Relaxed structures from a DFT study of interstitial O near the interface of SiO2 on the polar faces of 4H-SiC

They can include metastable forms and reference structures, such as a clean host or a free molecule. Learned potentials proposed many of the starting structures, and made any amorphous part.

A periodic cell (C91H8O64Si120, charge -1, net moment 1 μB), relaxed in HSE06:
283
Lattice="11.0972 0 0 -0.4268 11.089 0 -0.8096 0.6209 25.9901" pbc="T T T"
C 1.956 2.361 0.409
Si 0.584 3.664 0.527
C 4.058 4.674 0.526
C 4.937 1.645 0.645
C 9.865 3.07 0.575
C 6.146 6.886 0.727
C 3.158 7.648 0.678
C 8.262 9.062 0.722
C 10.835 0.17 0.757
C 7.919 1.043 0.777
C 7.002 3.916 0.818
C 9.203 6.066 0.782
C 0.168 8.33 0.831
C 5.291 9.835 0.8
C 2.298 10.589 0.759
C 1.055 5.399 1.002
Si 3.588 2.922 1.172
Si 1.448 0.771 1.327
Si 5.723 5.154 1.322
Si 2.779 5.889 1.262
Si 7.867 7.334 1.334
Si 7.016 10.348 1.305
Si 6.578 2.196 1.384
Si 8.736 4.329 1.361
Si 4.868 8.111 1.354
Si 1.881 8.856 1.365
Si 9.977 9.556 1.383
Si 4.015 11.067 1.362
Si 9.635 1.453 1.456
Si -0.22 6.61 1.456
O 0.613 3.092 2.207
C 3.594 2.931 3.139
C 1.469 0.716 3.248
C 5.728 5.146 3.223
C 2.796 5.892 3.207
C 7.883 7.347 3.232
C 4.885 8.11 3.241
C 7.031 10.344 3.215
C 4.027 11.069 3.25
C 9.603 1.448 3.32
C 6.583 2.185 3.267
C 8.745 4.382 3.254
C -0.237 6.63 3.324
C 1.904 8.84 3.253
C 9.996 9.573 3.269
C 0.637 3.659 3.486
Si 5.292 3.416 3.84
Si 7.448 5.619 3.849
Si 6.6 8.602 3.841
Si 6.162 0.46 3.87
Si 3.17 1.217 3.851
Si 8.302 2.669 3.894
Si 2.377 4.179 3.887
Si 10.426 4.905 3.925
Si 4.471 6.385 3.866
Si 1.498 7.105 3.871
Si 9.579 7.854 3.896
Si 3.606 9.342 3.875
Si 0.623 10.075 3.873
Si 8.727 10.808 3.892
Si 0.208 1.919 3.973
C 6.596 8.591 5.746
C 6.168 0.442 5.766
C 3.181 1.203 5.77
C 8.301 2.659 5.784
C 5.308 3.407 5.752
C 2.362 4.157 5.79
C 10.443 4.882 5.805
C 7.45 5.62 5.752
C 4.468 6.377 5.764
C 1.498 7.1 5.772
C 9.584 7.842 5.785
C 3.611 9.332 5.774
C 0.626 10.057 5.781
C 8.723 10.787 5.783
C 0.194 1.893 5.852
Si 1.483 0.687 6.423
Si 9.576 1.416 6.406
Si 6.587 2.164 6.378
Si 3.618 2.916 6.407
Si 0.642 3.643 6.393
Si 8.731 4.386 6.385
Si 5.737 5.135 6.368
Si 2.772 5.876 6.407
Si -0.214 6.61 6.384
Si 7.869 7.353 6.366
Si 4.892 8.099 6.383
Si 1.909 8.826 6.395
Si 10.012 9.565 6.399
Si 7.018 10.305 6.396
Si 4.035 11.056 6.395
C 7.866 7.355 8.247
C 1.488 0.69 8.315
C 9.574 1.412 8.28
C 6.584 2.149 8.268
C 3.621 2.905 8.307
C 0.649 3.65 8.277
C 8.734 4.379 8.267
C 5.733 5.132 8.256
C 2.766 5.87 8.304
C -0.207 6.609 8.263
C 4.893 8.091 8.281
C 1.912 8.823 8.291
C 10.016 9.562 8.29
C 7.018 10.303 8.294
C 4.039 11.045 8.298
Si 6.996 3.878 8.844
Si 9.167 6.137 8.832
Si 7.876 0.94 8.925
Si 4.889 1.673 8.95
Si 1.915 2.422 8.936
Si 10.044 3.127 8.86
Si 4.04 4.63 8.927
Si 1.057 5.369 8.92
Si 6.169 6.854 8.894
Si 3.194 7.592 8.927
Si 0.203 8.327 8.908
Si 8.302 9.069 8.905
Si 5.314 9.809 8.928
Si 2.338 10.545 8.928
Si -0.66 11.29 8.918
C 10.059 3.11 10.722
C 6.988 3.864 10.696
C 9.168 6.138 10.681
C 7.882 0.94 10.837
C 1.914 2.427 10.844
C 4.045 4.626 10.835
C 1.058 5.361 10.831
C 6.171 6.848 10.792
C 3.2 7.588 10.832
C 0.2 8.315 10.8
C 8.301 9.063 10.802
C 5.316 9.803 10.835
C 2.334 10.542 10.816
C -0.663 11.293 10.811
C 4.887 1.667 10.88
Si 8.738 4.371 11.098
Si 1.478 0.693 11.416
Si 5.778 5.109 11.394
Si -0.252 6.579 11.4
Si 7.888 7.316 11.39
Si 1.903 8.817 11.426
Si 10.019 9.56 11.4
Si 7.027 10.296 11.444
Si 9.592 1.442 11.462
Si 6.611 2.18 11.459
Si 3.608 2.917 11.508
Si 0.609 3.638 11.464
Si 2.771 5.862 11.458
Si 4.908 8.078 11.468
Si 4.028 11.015 11.487
C 8.746 4.35 12.822
C 1.483 0.69 13.275
C 5.826 5.093 13.274
C -0.278 6.544 13.3
C 7.908 7.281 13.285
C 1.885 8.808 13.3
C 10.022 9.57 13.27
C 7.029 10.29 13.332
C 9.589 1.465 13.443
C 6.628 2.189 13.392
C 0.57 3.638 13.418
C 2.793 5.872 13.364
C 4.927 8.068 13.411
C 4.024 10.992 13.409
C 3.59 2.932 13.471
Si 10.2 4.805 13.849
Si 7.646 5.449 13.795
Si 9.603 7.825 13.845
Si 8.363 2.894 13.881
Si 4.565 6.31 13.925
Si 1.427 7.083 13.897
Si 0.623 10.056 13.888
Si 8.736 10.784 13.937
Si 6.176 0.436 13.965
Si 3.166 1.157 13.973
Si 0.233 1.884 14.002
Si 5.356 3.426 13.965
Si 2.256 4.207 14.04
Si 6.673 8.537 13.962
Si 3.563 9.227 14.037
C 8.727 4.421 15.138
H 1.266 7.151 15.344
O 9.55 7.947 15.475
O 0.672 10.216 15.533
O 6.066 0.421 15.579
O 2.955 1.027 15.605
O 5.523 3.639 15.595
O 4.81 6.174 15.553
O 7.002 8.562 15.593
O 8.742 10.512 15.568
O 0.439 1.663 15.663
O 2.009 4.489 15.656
O 3.337 8.949 15.655
Si 8.497 9.001 16.13
Si 1.531 0.54 16.231
H 8.71 4.461 16.223
Si 5.201 4.926 16.52
Si 6.237 0.721 17.14
H 10.417 1.765 17.073
Si 2.416 5.142 17.087
O 2.45 6.755 17.077
Si 3.091 8.246 17.109
O 7.466 1.748 17.301
O 3.895 4.588 17.405
O 4.907 1.43 17.742
O 6.287 5.28 17.655
O 8.763 8.923 17.696
O 4.55 8.171 17.785
O 1.211 11.467 17.832
O 10.03 1.516 17.922
O 6.092 10.38 17.854
O 2.1 9.089 18.068
O 1.521 4.59 18.308
Si 8.62 2.114 18.37
O 8.713 3.735 18.499
Si 5.593 9.049 18.635
O 8.953 6.438 18.68
Si 8.403 7.946 18.929
O 6.792 8.048 19.042
Si 1.482 10.296 18.951
Si 4.578 2.196 19.134
O 3.023 2.602 19.236
Si 5.902 5.016 19.249
O 5.517 3.459 19.391
Si 8.715 5.034 19.469
Si 1.914 3.699 19.62
O 8.191 1.381 19.746
H 4.851 5.903 19.737
O 0.097 9.952 19.697
O 4.866 9.543 19.972
O 0.563 2.958 20.106
O 7.247 5.202 20.128
O 2.521 10.653 20.158
O 4.971 1.147 20.284
O 9.076 8.52 20.261
O 9.824 4.798 20.606
Si 4.068 10.748 20.669
O 2.458 4.645 20.842
Si -0.986 9.606 20.851
Si -0.471 3.528 21.226
Si 8.697 1.097 21.251
O 9.256 10.9 21.304
O 9.587 2.389 21.655
O 1.021 6.628 21.782
O -0.261 8.918 22.123
O 7.366 0.887 22.163
Si 1.667 5.189 22.165
O 4.532 10.645 22.212
O 0.471 4.105 22.412
Si 0.133 7.511 22.813
Si 5.636 11.52 23.039
O 9.89 6.666 23.175
O 2.548 5.457 23.489
O 5.244 1.614 23.726
O 8.369 4.396 23.936
O 1.075 7.75 24.125
O 2.743 1.46 24.308
O 9.476 1.986 24.252
O 4.109 3.698 24.269
Si 9.417 5.632 24.34
O 5.059 6.01 24.326
O 3.876 8.179 24.317
O 6.654 8.252 24.335
O 2.183 10.012 24.31
O 6.16 10.658 24.285
O -0.036 11.421 24.324
O 8.717 10.354 24.369
Si 3.672 5.178 24.63
Si 4.13 2.183 24.739
Si 2.355 8.494 24.81
Si 8.483 3.091 24.937
O -0.367 4.888 24.897
Si 5.28 7.528 24.856
Si 7.305 9.687 24.862
Si 1.466 11.314 24.901
Si 9.57 11.68 24.887
O 8.629 6.665 25.347
O 7.197 2.096 25.357
H 1.39 2.736 25.364
H 6.208 4.524 25.714
H -0.66 8.891 25.728
H 4.459 10.455 25.697

A periodic cell (C91H8O64Si120, charge -2), relaxed in HSE06:
283
Lattice="11.0972 0 0 -0.4268 11.089 0 -0.8096 0.6209 25.9901" pbc="T T T"
C 1.951 2.366 0.431
Si 0.584 3.695 0.498
C 4.053 4.675 0.533
C 4.935 1.645 0.65
C 9.852 3.07 0.575
C 6.147 6.886 0.738
C 3.153 7.643 0.69
C 8.263 9.062 0.731
C 10.832 0.171 0.765
C 7.913 1.04 0.784
C 6.998 3.92 0.831
C 9.21 6.059 0.787
C 0.168 8.322 0.848
C 5.29 9.832 0.809
C 2.296 10.59 0.766
C 1.047 5.379 0.966
Si 3.583 2.932 1.176
Si 1.447 0.774 1.332
Si 5.712 5.156 1.33
Si 2.703 5.863 1.255
Si 7.878 7.326 1.336
Si 7.015 10.346 1.31
Si 6.577 2.199 1.388
Si 8.739 4.331 1.366
Si -0.168 6.554 1.441
Si 4.858 8.105 1.36
Si 1.878 8.849 1.368
Si 9.984 9.549 1.389
Si 4.013 11.067 1.364
Si 9.631 1.461 1.457
O 0.538 3.035 2.237
C 3.597 2.938 3.143
C 5.732 5.153 3.234
C 2.821 5.914 3.226
C 7.886 7.351 3.238
C 7.031 10.347 3.222
C 1.474 0.713 3.253
C 9.594 1.448 3.325
C 6.583 2.191 3.274
C 8.75 4.387 3.262
C -0.242 6.651 3.334
C 4.891 8.118 3.25
C 1.906 8.845 3.261
C 9.996 9.582 3.278
C 4.029 11.075 3.255
C 0.643 3.676 3.483
Si 3.17 1.224 3.848
Si 5.293 3.425 3.84
Si 7.454 5.623 3.849
Si 6.603 8.605 3.84
Si 6.164 0.465 3.87
Si 0.212 1.937 3.931
Si 8.305 2.676 3.893
Si 2.378 4.204 3.86
Si 10.438 4.925 3.912
Si 4.475 6.395 3.875
Si 1.5 7.103 3.866
Si 9.586 7.86 3.898
Si 3.607 9.345 3.874
Si 0.625 10.077 3.873
Si 8.728 10.814 3.893
C 6.169 0.448 5.77
C 3.183 1.209 5.771
C 0.194 1.896 5.839
C 8.303 2.666 5.788
C 5.31 3.414 5.757
C 2.362 4.164 5.781
C 10.445 4.89 5.805
C 7.454 5.627 5.758
C 4.478 6.385 5.779
C 1.5 7.107 5.778
C 9.583 7.851 5.795
C 6.598 8.597 5.752
C 3.613 9.337 5.78
C 0.626 10.061 5.786
C 8.723 10.793 5.788
Si 1.481 0.695 6.413
Si 9.583 1.423 6.397
Si 6.589 2.171 6.374
Si 3.616 2.925 6.398
Si 0.643 3.646 6.375
Si 8.737 4.394 6.379
Si 5.742 5.143 6.368
Si 2.775 5.881 6.398
Si -0.213 6.617 6.377
Si 7.871 7.36 6.366
Si 4.896 8.105 6.384
Si 1.91 8.83 6.391
Si 10.013 9.571 6.397
Si 7.02 10.31 6.394
Si 4.035 11.062 6.391
C 1.489 0.696 8.315
C 9.577 1.418 8.279
C 6.586 2.154 8.271
C 3.622 2.911 8.306
C 0.651 3.655 8.272
C 8.736 4.384 8.27
C 5.737 5.137 8.262
C 2.769 5.874 8.305
C -0.206 6.614 8.265
C 7.867 7.36 8.252
C 4.895 8.098 8.287
C 1.914 8.829 8.295
C 10.018 9.568 8.295
C 7.02 10.309 8.298
C 4.04 11.051 8.301
Si 7 3.883 8.842
Si 9.17 6.142 8.829
Si 7.879 0.946 8.92
Si 4.89 1.679 8.944
Si 1.916 2.428 8.929
Si 10.048 3.132 8.853
Si 4.041 4.635 8.923
Si 1.059 5.373 8.912
Si 6.171 6.859 8.892
Si 3.196 7.597 8.923
Si 0.205 8.332 8.904
Si 8.304 9.074 8.902
Si 5.316 9.815 8.926
Si 2.339 10.551 8.923
Si -0.658 11.296 8.913
C 10.061 3.115 10.721
C 6.991 3.868 10.698
C 9.17 6.143 10.682
C 7.885 0.945 10.838
C 1.916 2.432 10.843
C 4.047 4.63 10.836
C 1.06 5.364 10.83
C 6.173 6.852 10.795
C 3.201 7.592 10.834
C 0.202 8.319 10.801
C 8.303 9.068 10.804
C 5.317 9.809 10.837
C 2.336 10.547 10.817
C -0.66 11.297 10.812
C 4.889 1.672 10.88
Si 8.741 4.375 11.094
Si 1.48 0.697 11.413
Si 5.78 5.113 11.39
Si -0.249 6.583 11.395
Si 7.89 7.32 11.386
Si 1.905 8.822 11.422
Si 10.021 9.565 11.397
Si 7.029 10.301 11.441
Si 9.595 1.447 11.458
Si 6.613 2.185 11.456
Si 3.609 2.921 11.503
Si 0.611 3.642 11.459
Si 2.773 5.866 11.454
Si 4.909 8.083 11.465
Si 4.029 11.02 11.484
C 8.748 4.354 12.82
C 1.484 0.693 13.275
C 5.828 5.096 13.274
C -0.276 6.547 13.299
C 7.91 7.284 13.284
C 1.887 8.812 13.3
C 10.024 9.574 13.27
C 7.031 10.293 13.333
C 9.591 1.468 13.444
C 6.63 2.192 13.393
C 0.572 3.641 13.418
C 2.795 5.876 13.363
C 4.929 8.072 13.411
C 4.026 10.996 13.409
C 3.592 2.935 13.472
Si 10.203 4.808 13.845
Si 7.648 5.452 13.792
Si 9.605 7.828 13.841
Si 8.365 2.898 13.879
Si 4.566 6.314 13.922
Si 1.429 7.086 13.894
Si 0.625 10.06 13.885
Si 8.738 10.787 13.937
Si 6.178 0.44 13.962
Si 3.167 1.16 13.973
Si 0.234 1.887 14.001
Si 5.358 3.429 13.963
Si 2.258 4.21 14.036
Si 6.674 8.539 13.959
Si 3.565 9.231 14.034
C 8.729 4.425 15.136
H 1.266 7.156 15.341
O 9.552 7.948 15.473
O 0.673 10.217 15.532
O 6.07 0.421 15.577
O 2.955 1.028 15.606
O 5.524 3.642 15.595
O 4.814 6.178 15.552
O 7.003 8.563 15.591
O 8.743 10.512 15.569
O 0.44 1.664 15.664
O 2.013 4.49 15.653
O 3.338 8.956 15.655
Si 8.498 9 16.127
Si 1.532 0.54 16.232
H 8.712 4.464 16.221
Si 5.204 4.931 16.518
Si 6.239 0.716 17.138
H 10.413 1.76 17.069
Si 2.418 5.145 17.082
O 2.452 6.758 17.071
Si 3.09 8.249 17.107
O 7.465 1.744 17.305
O 3.899 4.594 17.402
O 4.906 1.419 17.738
O 6.291 5.283 17.653
O 8.763 8.914 17.692
O 4.548 8.171 17.785
O 6.097 10.373 17.849
O 1.209 11.462 17.833
O 10.027 1.506 17.916
O 2.097 9.087 18.067
O 1.522 4.593 18.3
Si 8.62 2.105 18.375
O 8.714 3.727 18.499
Si 5.594 9.046 18.634
O 8.953 6.429 18.678
Si 8.403 7.938 18.926
O 6.791 8.041 19.036
Si 1.479 10.292 18.956
Si 4.578 2.191 19.128
O 3.026 2.604 19.22
Si 5.906 5.01 19.246
O 5.524 3.451 19.374
Si 8.72 5.024 19.472
Si 1.917 3.702 19.613
O 8.194 1.37 19.747
H 4.853 5.892 19.737
O 0.097 9.945 19.703
O 4.869 9.546 19.968
O 0.565 2.953 20.081
O 7.25 5.194 20.126
O 2.525 10.649 20.157
O 4.967 1.146 20.282
O 9.074 8.512 20.254
O 9.83 4.785 20.605
Si 4.07 10.747 20.675
O 2.468 4.646 20.828
Si -0.987 9.59 20.86
Si -0.459 3.514 21.22
Si 8.698 1.086 21.258
O 9.251 10.885 21.304
O 9.6 2.374 21.644
O 1.009 6.606 21.776
O -0.27 8.891 22.122
O 7.361 0.883 22.157
Si 1.678 5.18 22.164
O 4.538 10.641 22.211
O 0.501 4.073 22.389
Si 0.13 7.485 22.826
Si 5.637 11.519 23.051
O 9.89 6.637 23.185
O 2.558 5.449 23.481
O 5.235 1.611 23.721
O 8.294 4.385 23.927
O 1.093 7.745 24.105
O 9.437 1.967 24.247
O 2.744 1.456 24.312
O 4.108 3.697 24.27
Si 9.401 5.585 24.341
O 5.049 6.014 24.331
O 3.877 8.191 24.328
O 6.652 8.251 24.344
O 2.168 10.009 24.316
O 6.166 10.656 24.287
O -0.042 11.434 24.328
O 8.719 10.346 24.374
Si 3.667 5.176 24.648
Si 4.127 2.184 24.748
O -0.433 4.714 24.802
Si 2.35 8.491 24.828
Si 8.465 3.093 24.938
Si 5.275 7.529 24.871
Si 7.308 9.681 24.875
Si 1.46 11.314 24.912
Si 9.563 11.681 24.898
O 8.62 6.623 25.348
O 7.174 2.097 25.364
H 1.389 2.738 25.387
H 6.207 4.531 25.727
H -0.657 8.877 25.744
H 4.456 10.451 25.706

A periodic cell (C91H8O63Si120), relaxed in r2SCAN:
282
Lattice="11.0972 0 0 -0.4268 11.089 0 -0.8096 0.6209 25.9901" pbc="T T T"
C 2.077 2.422 0.474
Si 1.294 4.149 0.462
C 4.196 4.626 0.499
C 5.008 1.594 0.629
C 3.177 7.595 0.628
C 6.169 6.871 0.699
C 8.3 9.037 0.702
C 2.322 10.557 0.728
C 10.885 0.111 0.763
C 8.002 1.036 0.794
C 7.037 3.873 0.804
C 9.123 6.059 0.809
C 0.198 8.136 0.836
C 5.32 9.8 0.776
C 10.02 3.117 0.947
Si 3.743 2.882 1.184
Si 2.84 5.8 1.184
Si 1.489 0.754 1.3
Si 5.789 5.139 1.308
Si 7.85 7.34 1.347
Si 4.882 8.075 1.33
Si 1.892 8.787 1.335
Si 7.05 10.322 1.281
Si 4.047 11.025 1.346
Si 6.628 2.163 1.372
Si 8.696 4.332 1.439
Si 10.014 9.462 1.378
Si 9.661 1.369 1.544
Si 10.778 6.404 1.564
C 0.04 3.981 1.692
C 3.607 2.918 3.116
C 2.75 5.864 3.134
C 1.465 0.73 3.203
C 0.494 3.685 3.168
C 5.72 5.134 3.205
C 7.867 7.339 3.239
C 4.869 8.083 3.216
C 1.894 8.822 3.224
C 7.027 10.321 3.199
C 4.027 11.047 3.228
C 6.579 2.164 3.252
C 8.692 4.39 3.305
C 9.998 9.538 3.257
C 9.586 1.397 3.362
C -0.257 6.588 3.374
Si 2.284 4.144 3.748
Si 3.177 1.204 3.828
Si 5.291 3.41 3.839
Si 4.438 6.357 3.834
Si 6.58 8.586 3.842
Si 6.16 0.44 3.864
Si 0.19 1.944 3.882
Si 8.278 2.654 3.91
Si 7.413 5.623 3.883
Si 1.481 7.091 3.858
Si 9.564 7.836 3.914
Si 3.596 9.321 3.859
Si 0.615 10.067 3.851
Si 8.718 10.761 3.907
Si 10.386 4.875 3.962
C 3.174 1.193 5.739
C 5.292 3.403 5.742
C 2.304 4.139 5.691
C 4.438 6.362 5.736
C 6.575 8.585 5.743
C 6.157 0.434 5.757
C 0.192 1.933 5.77
C 8.278 2.655 5.786
C 10.411 4.874 5.821
C 7.422 5.623 5.77
C 1.477 7.096 5.753
C 9.564 7.838 5.792
C 3.595 9.323 5.756
C 0.611 10.063 5.757
C 8.712 10.774 5.786
Si 1.47 0.699 6.389
Si 9.569 1.42 6.384
Si 6.566 2.158 6.383
Si 3.587 2.915 6.369
Si 0.619 3.653 6.387
Si 8.701 4.383 6.403
Si 5.71 5.132 6.373
Si 2.741 5.858 6.371
Si -0.235 6.606 6.391
Si 7.848 7.353 6.383
Si 4.869 8.086 6.377
Si 1.894 8.824 6.386
Si 10.002 9.56 6.406
Si 7.002 10.297 6.402
Si 4.022 11.046 6.386
C 1.468 0.695 8.286
C 9.569 1.415 8.26
C 6.567 2.149 8.267
C 3.596 2.909 8.277
C 0.633 3.649 8.267
C 8.713 4.379 8.274
C 5.712 5.131 8.256
C 2.744 5.858 8.276
C -0.225 6.608 8.265
C 7.849 7.356 8.256
C 4.874 8.085 8.272
C 1.894 8.821 8.28
C 10.004 9.561 8.291
C 7.003 10.302 8.294
C 4.021 11.043 8.286
Si 9.15 6.137 8.846
Si 7.864 0.941 8.922
Si 4.867 1.674 8.94
Si 1.898 2.423 8.929
Si 10.028 3.128 8.863
Si 6.977 3.878 8.855
Si 4.018 4.628 8.923
Si 1.041 5.368 8.92
Si 6.151 6.853 8.902
Si 3.175 7.585 8.918
Si 0.188 8.326 8.914
Si 8.288 9.07 8.915
Si 5.296 9.806 8.928
Si 2.319 10.546 8.918
Si -0.672 11.291 8.915
C 10.043 3.115 10.725
C 6.974 3.868 10.705
C 9.153 6.14 10.694
C 7.871 0.943 10.835
C 1.899 2.429 10.839
C 4.027 4.628 10.833
C 1.043 5.363 10.832
C 6.157 6.85 10.799
C 3.183 7.587 10.828
C 0.186 8.317 10.805
C 8.289 9.066 10.81
C 5.301 9.805 10.834
C 2.318 10.545 10.809
C -0.675 11.296 10.81
C 4.87 1.671 10.873
Si 8.723 4.374 11.12
Si 1.465 0.695 11.423
Si 5.761 5.112 11.405
Si -0.265 6.582 11.414
Si 7.873 7.32 11.405
Si 1.889 8.82 11.432
Si 10.007 9.565 11.413
Si 9.58 1.446 11.468
Si 6.596 2.182 11.464
Si 3.592 2.92 11.511
Si 0.597 3.641 11.471
Si 2.756 5.863 11.468
Si 4.893 8.08 11.475
Si 7.013 10.299 11.453
Si 4.013 11.018 11.488
C 8.733 4.356 12.845
C 1.473 0.695 13.281
C 5.809 5.097 13.286
C -0.289 6.552 13.317
C 7.895 7.289 13.303
C 1.875 8.815 13.309
C 10.012 9.577 13.284
C 7.017 10.296 13.343
C 6.614 2.192 13.399
C 0.561 3.644 13.428
C 2.778 5.877 13.377
C 4.915 8.072 13.419
C 4.015 10.998 13.412
C 9.58 1.47 13.451
C 3.578 2.938 13.476
Si 7.63 5.456 13.818
Si 8.35 2.896 13.902
Si 10.19 4.811 13.873
Si 4.55 6.317 13.941
Si 1.416 7.091 13.916
Si 9.591 7.833 13.867
Si 0.615 10.062 13.904
Si 6.165 0.442 13.977
Si 3.16 1.164 13.978
Si 0.223 1.891 14.012
Si 5.343 3.429 13.978
Si 6.658 8.544 13.983
Si 3.555 9.233 14.046
Si 8.724 10.794 13.952
Si 2.245 4.212 14.06
C 8.712 4.425 15.17
H 1.258 7.166 15.364
O 9.536 7.962 15.498
O 6.062 0.43 15.595
O 2.961 1.04 15.612
O 5.513 3.638 15.611
O 4.796 6.181 15.571
O 6.986 8.58 15.617
O 0.672 10.226 15.553
O 8.73 10.534 15.586
O 0.436 1.675 15.674
O 2.002 4.492 15.68
O 3.339 8.956 15.667
Si 1.536 0.557 16.244
Si 8.485 9.022 16.154
H 8.691 4.466 16.256
Si 5.197 4.931 16.537
H 10.417 1.762 17.08
Si 2.413 5.145 17.115
O 2.454 6.761 17.109
Si 3.103 8.252 17.125
Si 6.238 0.739 17.155
O 7.46 1.781 17.321
O 3.895 4.585 17.43
O 6.294 5.297 17.663
O 8.763 8.959 17.721
O 4.899 1.44 17.756
O 4.566 8.177 17.798
O 1.231 11.508 17.845
O 10.034 1.525 17.938
O 6.105 10.4 17.879
O 2.126 9.117 18.082
O 1.52 4.591 18.345
Si 8.627 2.144 18.38
O 8.741 3.766 18.519
O 8.974 6.471 18.706
Si 5.601 9.063 18.653
Si 8.412 7.976 18.952
Si 1.505 10.33 18.955
O 6.799 8.061 19.07
Si 4.585 2.212 19.15
O 3.024 2.6 19.276
Si 5.91 5.04 19.259
O 5.523 3.48 19.403
Si 8.729 5.064 19.49
Si 1.913 3.698 19.655
H 4.858 5.927 19.744
O 0.103 9.984 19.67
O 8.201 1.431 19.771
O 4.872 9.557 19.996
O 7.255 5.226 20.143
O 0.559 2.976 20.177
O 2.529 10.687 20.181
O 5.003 1.169 20.304
O 9.082 8.559 20.289
O 9.826 4.839 20.65
Si 4.081 10.773 20.684
Si -0.966 9.657 20.835
O 2.47 4.635 20.888
Si 8.717 1.136 21.268
Si -0.479 3.569 21.284
O 9.301 10.959 21.312
O 9.569 2.439 21.732
O 1.056 6.654 21.777
O -0.206 8.984 22.103
O 7.403 0.882 22.192
Si 1.685 5.213 22.191
O 4.535 10.681 22.24
O 0.453 4.168 22.485
Si 0.18 7.578 22.778
Si 5.673 11.518 23.056
O 9.922 6.76 23.186
O 2.572 5.483 23.526
O 5.351 1.624 23.808
O 8.614 4.446 24.126
O 1.109 7.794 24.1
O 4.131 3.676 24.222
O 2.77 1.466 24.299
O 5.152 5.983 24.287
O 3.931 8.131 24.272
O 6.71 8.247 24.296
O 2.318 10.017 24.291
O 8.731 10.417 24.34
O 6.18 10.647 24.307
O 0.021 11.313 24.309
O 9.8 2.108 24.369
Si 9.512 5.793 24.407
Si 3.758 5.166 24.6
Si 4.168 2.173 24.733
Si 5.345 7.509 24.82
Si 2.423 8.483 24.768
Si 7.347 9.683 24.842
Si 1.529 11.281 24.869
Si 9.654 11.677 24.889
O -0.194 5.234 25.043
Si 8.825 3.171 25.132
O 7.506 2.164 25.407
H 1.477 2.781 25.42
O 8.646 6.77 25.38
H 6.278 4.498 25.701
H -0.655 8.699 25.732
H 4.48 10.427 25.672
